Calculated properties

Formula & Space group & System & Method & Remark & Result \\
\hline
tetragonal Pt1 W1 Zr6 & I4/mmm & -2.4% uniaxial strain along [110] & r2SCAN+SOC & - & DOS near E$_F$ (about ±0.2 eV) 1.024 states/eV per atom; strain energy per atom 5.480 meV atom⁻¹; longitudinal stress in uniaxial tension (+) or compression (−) -3.533 GPa \\
GeSc2S4 & R3m & - & optB88-vdW & - & V/N 22 A^3/atom \\
trigonal Nb1 Se1 Sn1 Te3 & P3m1 & - & rVV10 & - & E$_{form}$ -0.2 eV per atom \\
Cu4Zr2Se3S3 & Cm & -4.5% biaxial strain in the (001) plane, other dimensions held & GGA-PBEsol & without LO-TO splitting & highest phonon wavenumber at q = 0 (without LO–TO splitting) 367 cm⁻¹ \\
trigonal As2 Se3 & P-3m1 & at 1 GPa & r2SCAN+D3(BJ) & - & lowest q = 0 optical phonon frequency ν$_{opt}$ (minus sign if imaginary) 64.80 cm⁻¹ \\
monoclinic Mo1 S4 Te1 & P2/m & - & vdW-DF-cx & - & DOS near E$_F$ (about ±0.4 eV) 0.530 states/eV per atom; spin polarisation in the vicinity of the Fermi level 8.18 %; highest spin magnetic moment among all atomic sites 1.222 μB \\
tetragonal C1 Cd1 N2 & I-42d & +1.5% biaxial strain in the (100) plane, other dimensions held & r²SCAN & - & strain energy per atom 3.869 meV atom⁻¹; average in-plane stress (tensile positive) 2.416 GPa \\
Y3Au2In & P4/mmm & +1% biaxial strain in the (100) plane & r²SCAN & - & lowest q = 0 optical phonon frequency ν$_{opt}$ (minus sign if imaginary) 42.29 cm⁻¹ \\
monoclinic Pb3 S5 Se1 Sn3 & Cm & -1.5% biaxial strain in the (100) plane & r2SCANh & - & computed E$_{gap}$ 1.0 eV \\
RuB & P-6m2 & - & BLYP & - & V/N 11 A^3/atom \\
Zr3N & R-3c & - & MACE-MPA-0 (machine-learned potential) & - & V/N 18 A^3/atom \\
tetragonal Au2 Ge1 La1 Si1 & I4mm & - & r2SCAN+SOC & - & V/N 20 A^3/atom \\
tetragonal Ag2 Cd1 Se4 Si1 & I-42m & -0.5% uniaxial strain along [001] & r²SCAN & - & strain energy per atom 0.060 meV atom⁻¹; longitudinal stress in uniaxial tension (+) or compression (−) -0.155 GPa \\
TiW2Sb & P42/mmc & - & rev-vdW-DF2 & - & DOS near E$_F$ (about ±0.2 eV) 0.539 states/eV per atom \\
orthorhombic La2 Pb3 Pt1 & Imm2 & - & PET-OMAD-S (machine-learned potential) & - & compression modulus 47 GPa \\
tetragonal Cu2 Hg1 La1 Si1 & I4mm & - & HSE & - & computed E$_{gap}$ 0.0 eV \\
monoclinic Bi1 Cl2 Sb1 Te2 & Pm & - & r2SCAN+D3(BJ) & - & average electron effective mass 0.20 m_0 \\
tetragonal ordered MgSe$_{0.2}$Te$_{0.8}$ & I-4m2 & -3% biaxial strain in the (001) plane & PBEsol+SOC & - & V/N 31 A^3/atom \\
monoclinic As1 Na1 Se3 & C2/m & - & PET-OMat-S (machine-learned potential) & doubtful: it relaxed to a cell whose proportions differ from the given one's by over 8% & compression modulus 13 GPa \\
cubic Al2 Co1 & Fm-3m & - & DFT-LDA & - & E$_{form}$ -0.3 eV per atom \\
rhombohedral As4 Ga2 In3 Sb1 & R3m & +1% biaxial strain in the (0001) plane & r²SCAN & - & strain energy per atom 2.028 meV atom⁻¹; average in-plane stress (tensile positive) 1.162 GPa \\
rhombohedral Cs1 F6 Rb2 Sb1 & R3 & - & r2SCAN+D4 & - & V/N 21 A^3/atom \\
trigonal H6 Mg2 Sr1 & P-31m & -2.25% biaxial strain in the (11-20) plane, other dimensions held & PET-MAD-S 1.6 (machine-learned potential) & - & lowest q = 0 optical phonon frequency ν$_{opt}$ (minus sign if imaginary) -38.91 cm⁻¹ \\
triclinic Be2 Cd1 Te6 Zn3 & P1 & - & HISS & - & V/N 27 A^3/atom \\
trigonal B4 N3 P1 & P3m1 & - & HISS & - & DOS near E$_F$ (about ±0.2 eV) 0.025 states/eV per atom \\
orthorhombic Hg2 Mg2 S3 Te1 & Cmmm & - & AM05 & - & DOS near E$_F$ (about ±0.2 eV) 0.222 states/eV per atom \\
tetragonal Cd4 Cs1 P3 & P4/mmm & - & GGA-PBEsol & - & lowest q = 0 optical phonon frequency ν$_{opt}$ (minus sign if imaginary) 38.36 cm⁻¹; isotropic average of the lattice thermal conductivity tensor at 300 K 1.125 W m⁻¹ K⁻¹; basal-plane (⊥ c) lattice thermal conductivity at T = 300 K 1.475 W m⁻¹ K⁻¹; lattice thermal conductivity in the c direction at 300 K 0.426 W m⁻¹ K⁻¹; direction-averaged lattice contribution to the thermal conductivity at 300 K with every element isotopically pure 1.130 W m⁻¹ K⁻¹ \\
cubic In1 Pt1 Sn1 & F-43m & - & OFR2 & - & V/N 22 A^3/atom \\
rhombohedral As1 P6 Sb1 & R3 & - & r²SCAN & - & V/N 22 A^3/atom \\
tetragonal Cu2 Ge1 Mg1 Te4 & I-42m & at 8 GPa & HSE & - & computed lowest direct bandgap 1.274 eV \\
rhombohedral H1 I1 Te1 Ti1 & R3m & - & HSE06+D3 & - & lowest q = 0 optical phonon frequency ν$_{opt}$ (minus sign if imaginary) 95.31 cm⁻¹ \\
wurtzite MgTe & P63mc & - & r²SCAN & - & lowest q = 0 optical phonon frequency ν$_{opt}$ (minus sign if imaginary) 41.86 cm⁻¹; isotropic average of the lattice thermal conductivity tensor at 300 K 16.19 W m⁻¹ K⁻¹; basal-plane (⊥ c) lattice thermal conductivity at T = 300 K 15.13 W m⁻¹ K⁻¹; lattice thermal conductivity in the c direction at 300 K 18.31 W m⁻¹ K⁻¹; direction-averaged lattice contribution to the thermal conductivity at 300 K with every element isotopically pure 17.12 W m⁻¹ K⁻¹ \\